First-principles data

We ran hybrid DFT (HSE06) on Pca2_1 Hf0.5Zr0.5O2:(Gd,Si) with 12.5% Gd and 6.25% Si on the cation sublattice and 3.12% charge-compensating V_O on the O sublattice (zero stress, one Hf13Zr13Gd4Si2O62 special quasirandom structure (SQS)) (remark: not checked against measurements; the polar phase is strongly distorted; a more distorted form of the stress-free polar phase is lower) and found that its lattice parameter a is 5.265 Å, its lattice parameter b is 5.094 Å and its unit-cell edge c is 5.124 Å.

When an O vacancy in amorphous In2O3 (in cells of 150 atoms) (averaged over sites) is calculated with DFT (r2SCAN) (remark: a learned potential made the glass; not checked against measurements; the RPA puts such levels lower in energy; only 11 of 24 sites gave a value; leaves out sites that trap nothing, so probably too deep for the whole film; some of its traps are shallow in r2SCAN, and may ionise in a larger cell), the trap depth of ε(+2/0) below the CBM, no hop between the two charge states is -0.90 eV.

When a lone Ag adatom on bare wurtzite ZnO(10-10) is calculated with transition-state theory on rev-vdW-DF2 with r²SCAN+rVV10's prefactor (remark: the same calculation in r2SCAN+rVV10 missed its lab check on barriers; only a scale, as the barrier is under 3 kT), the per-path rate constant for hopping in the lowest-barrier direction at 25 °C is 1.7e+11 s⁻¹, the per-path rate constant for hopping in the lowest-barrier direction at 100 °C is 2.4e+11 s⁻¹, the per-path rate constant for hopping in the lowest-barrier direction at 250 °C is 3.7e+11 s⁻¹ and the per-path rate constant for hopping in the lowest-barrier direction at 400 °C is 4.6e+11 s⁻¹.

When the reaction Si-O + HCl → Si-Cl + H-O of one molecule with one Si-O bond in MgSiO3 glass (one representative site: d(Si–O) = 1.62 Å, attacked Si neighbors 4 O, leaving O neighbors 1 Si + 2 Mg, ∠Si–O–X = 97°, 129° from this bond) is calculated with PBE0-D3(BJ) on r²SCAN+rVV10 geometries (remark: a learned potential made the glass; the molecule splits at another bond first), the calculated zone-centre energy gap of the cell at the product geometry is 6.42 eV.

When the band of the symmetric Mo-O stretch of O bonded to Mo (one mode per cell) at the reacting site after the step O-H* + MoO2Cl2 → O-MoO2Cl* + HCl on (110) surface of GaAs with one OH group bonded to each outermost gallium and one hydrogen atom to each outermost arsenic (in-plane cell area of 1.4 nm²) is calculated with r²SCAN+rVV10 (remark: not checked against measurements; the product may have lower forms), the infrared intensity per cell for polarization perpendicular to the surface is 23 km/mol.

We ran DFT (r2SCAN) on Bi_Si in TiSi in Pnma and found that its partial charge on bismuth from Bader analysis is -0.99 e, its Bi magnetic moment is 0 Bohr magnetons, its trace of the relaxation volume tensor is 14.5 Å³, its shortest bismuth-titanium distance is 2.64 Å and its shortest bismuth-silicon distance is 2.65 Å.

When the HCOOH* → CHOH* + O* step on the (10-15) facet of Ru precovered with 0.6 p-cymene per nm² (1.69 nm² cell, cymene: p-cymene) is calculated with harmonic transition-state theory on RPBE//rev-vdW-DF2 (remark: an adsorbed state may be short-lived; the barrier may be far too high, as the path may not begin at the reactant's lowest pose; the search may have missed a lower arrangement of the layer), the 200 °C forward rate constant, log10(k/s⁻¹) is 4.7, the 300 °C forward rate constant, log10(k/s⁻¹) is 6.1 and the 400 °C forward rate constant, log10(k/s⁻¹) is 7.1.

When SiH3CH3 adsorbed on Si-terminated NbSi2(10-12) precovered with 3.9 N(CH3)2 per nm² (1.53 nm² cell) is calculated with r²SCAN+rVV10//rev-vdW-DF2 (remark: the same calculation in rev-vdW-DF2 missed its lab check on clean surfaces; an adsorbed state may be short-lived), the adsorption energy E_ads (negative = bound) is -0.30 eV.

When an O atom (bonded to H and C, and to La of the surface) of intact adsorbed acetic acid on adsorbate-free hexagonal La2O3(0001) (adsorbate coverage of 0.83 per nm²) is calculated with PBEsol ΔSCF on r²SCAN+rVV10 geometries (remark: its lab check passed, but had no case like this; at best metastable, as a reacted form is lower; a little less sure, as it converged slowly), the O 1s binding energy (referenced to the vacuum level of the adsorbate-free surface, calibrated to one measured line) is 536.99 eV.

We ran LAK on r²SCAN geometries on an H atom (of a hydroxyl; nearest O at 0.988 and 1.63 Å; its O has Ga at 1.96 Å (which has 5 O), Ga at 1.99 Å (5 O)) at interstitial H (charge -1; as a hydroxyl; nearest metals Ga at 2.4 Å, Ga at 2.6 Å, Ga at 2.6 Å, Ga at 2.7 Å and Ga at 2.8 Å) in Ga2O3 in the amorphous phase (remark: such values missed their lab check, which had only other elements; a learned potential made the glass; metals trap two of the electrons; includes a lasting rearrangement of the glass) and found that its nuclear quadrupole coupling constant C_Q of ²H is 0.215 MHz and its electric-field-gradient (EFG) asymmetry η is 0.04.

When the splitting of surface-bound SiH2I2 into adsorbed SiHI2 and one hydrogen adatom on the silicon-terminated (10-12) face of TaSi2 precovered with 9.2 chlorine atoms per square nanometer (in-plane cell area 1.53 nm²) is calculated with r²SCAN+rVV10//rev-vdW-DF2 (remark: the same calculation in rev-vdW-DF2 missed its lab check on clean surfaces' barriers; the surface itself rearranges; the layer rearranges into a lower form than its reference; it may split as it lands; the layer has a lower arrangement that the search missed; counts from the reactant's rearranged layer; the top may be too high, as its layer is in a higher form than the reactant's; may include a further rebuilding of the surface; the layer is metastable), the transition-state energy relative to the adsorbed reactant is 2.32 eV.

We ran ωB97M-V//ωB97X-D3(BJ) on the gas-phase dissociation SiF3(iPr-amd)⁻ → SiF2(iPr-amd) + F⁻ (iPr-amd: N,N'-diisopropylacetamidinato) (remark: not checked against measurements; the ion is at best metastable; a dipole-bound anion wouldn't show in this basis) and found that its D(0 K) is 3.57 eV.

When the (Ta_Hf–H_i) defect complex in o-HfO2 in Pca2_1 (most favourable atomic arrangement for each defect charge) is calculated with DFT (r2SCAN) (remark: not checked against measurements), the acceptor level (0/1-) above Ev is 4.07 eV, the d(ET − EV)/dp, 0/-1 level is 22 meV/GPa and the shift per unit pressure of the (0/-1) trap depth measured from the conduction band edge, EC − ET is -10 meV/GPa.

We ran rev-vdW-DF2//r²SCAN+rVV10 on the etch step F2(g) → F (on a further Si) + F (on the site's neighbour Si), with the surface's P-Si and Si-Si parted (the first reaction of F2 near the Si-Si back bond of (*Si)2(*SiF)SiF; doped with P; P in place of a subsurface Si, two bonds from the site) on F/Si(100)-(2×1) with F-Si-Si-F dimers (simulation cell of 1.18 nm²) (remark: not checked against measurements; a state is metallic, and so sensitive to the k-mesh; for very heavy doping, and the dopant's effect is uncertain by about 0.1 eV) and found that its reaction energy from separated reactants to product is -6.89 eV.

We ran optB88-vdW//rev-vdW-DF2 on CH3CHCH2(ads) on Mo5Si3(110) with Si termination (remark: the same calculation in rev-vdW-DF2 missed its lab check on binding energies) and found that its G_ads (harmonic), 10 Pa, 200 °C is -0.04 eV, its G_ads (harmonic), 10 Pa, 300 °C is 0.23 eV and its G_ads (harmonic), 10 Pa, 400 °C is 0.50 eV.

When P_Be in wurtzite BeO (q = +3) is calculated with r²SCAN + T-matrix (remark: not checked against measurements; the defect's scattering is probably a little low; a charged defect's resonance can depend on the cell's size), the minimum resonant phonon-scattering frequency, sharp or broad, from the phase shifts δ(ω) is 7.9 THz.

We ran ωB97M-V/SMD//B3LYP-D4 with no outer waters on [Ag(C3H3N2)2]⁻ dissolved in water (linear, singlet, ligand bound by 2 ring N; ligand, in any protonation state: pyrazole) and found that its Ag partial atomic charge (IAO) is 0.60 e and its mean intrinsic atomic orbital charge per pyrazole ligand is -0.80 e.

When the 12 non-hydroxyl O atoms (those within 4 Å of the defect) at interstitial H (charge +1; as a hydroxyl; nearest metals Zn at 2.4 Å, In at 2.6 Å, In at 2.8 Å, In at 2.8 Å and In at 3.4 Å) in amorphous In-Zn oxide (In:Zn = 2:1) is calculated with DFT (r2SCAN) (remark: not checked against measurements; a learned potential made the glass; includes a lasting rearrangement of the glass; without the cell's charged background, about 0.2 eV higher per unit of positive charge), the mean initial-state chemical shift in O 1s binding energy with respect to the same sites in the defect-free host is 0.01 eV.

When a Se atom (in HSe; bonded to H, and to Si and Ti of the surface) of reacted H2Se (split into HSe (on Si and Ti) and H (on Si and Ti)) on clean C54-TiSi2(001) (adsorbate coverage of 0.64 per nm²) is calculated with PBEsol ΔSCF on r²SCAN+rVV10 geometries (remark: its lab check passed, but had no case like this; the thin slab distorts; the surface is metastable, as it has a lower form; its calibration, in a metal, may not carry over; other products may be lower), the BE(Se 3d5/2) relative to the Fermi edge with single-line experimental calibration is 54.62 eV.

We ran DFT (r2SCAN) on a Ga atom (bonded to 4 O; 2.82 Å from the defect) at interstitial H (charge +1; as a hydroxyl; nearest metals Zn at 2.5 Å, Ga at 2.5 Å, Zn at 2.5 Å, Zn at 2.6 Å and Ga at 2.8 Å) in amorphous Ga-Zn oxide (Ga:Zn = 1:1) (remark: such values missed their lab check; a learned potential made the glass; includes a lasting rearrangement of the glass) and found that its ⁷¹Ga quadrupolar coupling constant C_Q is 18.2 MHz and its electric-field-gradient (EFG) asymmetry η is 0.29.

We ran transition-state theory on ωB97M-V//r²SCAN+rVV10 on the ligand transfer F* + HI → I* + HF, which hands I to a top In atom (originally bonded to 6 F) on InF3(01-12) (1.17 nm² cell) (remark: r2SCAN+rVV10 missed its lab check on barriers) and found that its log10 of the rate in s⁻¹ at which a free site reacts over the barrier with the gas at 1 Torr, 150 °C is 3.9, its log10 of the rate in s⁻¹ at which a free site reacts over the barrier with the gas at 1 Torr, 250 °C is 3.8, its log10 of the rate in s⁻¹ at which a free site reacts over the barrier with the gas at 1 Torr, 350 °C is 3.7, its log10 of the first-order rate constant in s⁻¹ for reaction of the adsorbed reactant at 150 °C is 9.9, its log10 of the first-order rate constant in s⁻¹ for reaction of the adsorbed reactant at 250 °C is 10.5 and its log10 of the first-order rate constant in s⁻¹ for reaction of the adsorbed reactant at 350 °C is 10.8.

When rhodium diffusion via vacancies in AlIr in Pm-3m (occupying the Ir lattice site, associated with a missing Ir atom) is calculated with RPBE on r²SCAN geometries (remark: not checked against measurements), the solute–vacancy binding energy (positive = attractive) is 0.00 eV.

We ran harmonic transition-state theory on RPBE//rev-vdW-DF2 on the reaction AlClI* → AlCl* + I* on Al/Cu-terminated θ-CuAl2(101) and found that its 200 °C forward rate constant, log10(k/s⁻¹) is 9.3, its 300 °C forward rate constant, log10(k/s⁻¹) is 9.9, its 400 °C forward rate constant, log10(k/s⁻¹) is 10.3 and its log10 of the reverse rate constant in s⁻¹ at 300 °C, per site at unit coverages is 7.3.

We ran DFT (r2SCAN) on (100) cleavage through a layer of substitutional Li on Cu sites in Cu in Fm-3m (Li in the uncleaved crystal, Li areal density 3.92 nm⁻², i.e. 1 per 4 primitive 2D cells, uncharged cell, interlayer spacing 1.79 Å at the cut) and found that its partial charge on lithium from Bader analysis is 0.84 e, its shortest lithium-copper distance is 2.527 Å and its sheet-normal dilatation is 0.04 Å.